Calculated properties

cotunnite-type PbF<sub>2</sub>
functional: HSE06 hybrid DFT
theoretical min. direct gap: 5.867 eV
expt.: PbF2 (cubic, Fm-3m): band gap 5.0 eV